Computed values

With AMSET without the carriers' screening of phonons (r2SCAN's bands fitted to HSE06's, with spin-orbit coupling), we obtain for Cs2SiSe3 (C2/m) a mobility of electrons at 900 K by AMSET of 1 cm²/(V s), a peak power factor with electrons at 900 K by AMSET of 0.6 μW/(cm K²), a Seebeck coefficient with 10¹⁹ electrons per cm³ at 900 K by AMSET of -460 μV/K, a peak figure of merit with electrons at 900 K for an assumed lattice of 0.05, a mobility of electrons at 900 K by AMSET along the second-best axis of 1 cm²/(V s) and a rate at which polar phonons scatter electrons in the pure crystal at 900 K of 1526.5 per ps.

With AMSET without the carriers' screening of phonons (r2SCAN's bands fitted to HSE06's, with spin-orbit coupling), we obtain for orthorhombic WSnO₄ a mobility of electrons at 900 K by AMSET of 1 cm²/(V s), a peak power factor with electrons at 900 K by AMSET of 3.2 μW/(cm K²), a Seebeck coefficient with 10¹⁹ electrons per cm³ at 900 K by AMSET of -509 μV/K, a peak figure of merit with electrons at 900 K for an assumed lattice of 0.25, a mobility of electrons at 900 K by AMSET along the second-best axis of 1 cm²/(V s) and a rate at which polar phonons scatter electrons in the pure crystal at 900 K of 818.6 per ps.

With AMSET without the carriers' screening of phonons (r2SCAN's bands fitted to HSE06's, with spin-orbit coupling), we obtain for indium gallium phosphide (In₇GaP₈) (F4̄3m, No. 216) a mobility of electrons at 900 K by AMSET of 294 cm²/(V s), a peak power factor with electrons at 900 K by AMSET of 9.5 μW/(cm K²), a Seebeck coefficient with 10¹⁹ electrons per cm³ at 900 K by AMSET of -173 μV/K, a peak figure of merit with electrons at 900 K for an assumed lattice of 0.60, a mobility of electrons at 900 K by AMSET along the second-best axis of 294 cm²/(V s) and a rate at which polar phonons scatter electrons in the pure crystal at 900 K of 41.3 per ps.

Calculations on K2MoO4 (C2/m) with AMSET without the carriers' screening of phonons (r2SCAN's bands fitted to HSE06's, with spin-orbit coupling) yield a mobility of electrons at 900 K by AMSET of 0.0 cm²/(V s), a peak power factor with electrons at 900 K by AMSET of 0.3 μW/(cm K²), a Seebeck coefficient with 10¹⁹ electrons per cm³ at 900 K by AMSET of -568 μV/K, a peak figure of merit with electrons at 900 K for an assumed lattice of 0.02, a mobility of electrons at 900 K by AMSET along the second-best axis of 0.0 cm²/(V s) and a rate at which polar phonons scatter electrons in the pure crystal at 900 K of 3105.6 per ps.

Calculations on ilmenite-type VCuO₃ (R3̄, No. 148) with AMSET without the carriers' screening of phonons (r2SCAN's bands fitted to HSE06's, with spin-orbit coupling) yield a mobility of electrons at 900 K by AMSET of 2 cm²/(V s), a peak power factor with electrons at 900 K by AMSET of 13.9 μW/(cm K²), a Seebeck coefficient with 10¹⁹ electrons per cm³ at 900 K by AMSET of -650 μV/K, a peak figure of merit with electrons at 900 K for an assumed lattice of 1.02, a mobility of electrons at 900 K by AMSET along the second-best axis of 2 cm²/(V s) and a rate at which polar phonons scatter electrons in the pure crystal at 900 K of 209.3 per ps.

With AMSET without the carriers' screening of phonons (r2SCAN's bands fitted to HSE06's, with spin-orbit coupling), we obtain for MgAg₂GeS₄ (Pc, No. 7) (temperature: 900, bands: hse06, carriers: electrons, doping: 19) a mobility of electrons at 900 K by AMSET of 39 cm²/(V s), a mobility of electrons at 900 K by AMSET along the second-best axis of 37 cm²/(V s), a share of polar phonons in the pure crystal's scattering of electrons at 900 K of 93 %, a rate at which polar phonons scatter electrons in the pure crystal at 900 K of 148.8 per ps, a mobility with 10¹⁹ electrons per cm³ at 900 K by AMSET of 32 cm²/(V s) and a conductivity with 10¹⁹ electrons per cm³ at 900 K by AMSET of 52 S/cm.

With AMSET without the carriers' screening of phonons (r2SCAN's bands fitted to HSE06's, with spin-orbit coupling), we obtain for Bi₂AgSe₃Cl (P2₁/m, No. 11) a mobility of electrons at 900 K by AMSET of 7 cm²/(V s), a peak power factor with electrons at 900 K by AMSET of 7.7 μW/(cm K²), a Seebeck coefficient with 10¹⁹ electrons per cm³ at 900 K by AMSET of -400 μV/K, a peak figure of merit with electrons at 900 K for an assumed lattice of 0.46, a mobility of electrons at 900 K by AMSET along the second-best axis of 5 cm²/(V s) and a rate at which polar phonons scatter electrons in the pure crystal at 900 K of 366.7 per ps.

With AMSET without the carriers' screening of phonons (r2SCAN's bands fitted to HSE06's, with spin-orbit coupling), we obtain for Mg₂Te₃O₈ (C2/c, No. 15) a mobility of electrons at 900 K by AMSET of 1 cm²/(V s), a peak power factor with electrons at 900 K by AMSET of 2.2 μW/(cm K²), a Seebeck coefficient with 10¹⁹ electrons per cm³ at 900 K by AMSET of -564 μV/K, a peak figure of merit with electrons at 900 K for an assumed lattice of 0.19, a mobility of electrons at 900 K by AMSET along the second-best axis of 0.0 cm²/(V s) and a rate at which polar phonons scatter electrons in the pure crystal at 900 K of 1150.0 per ps.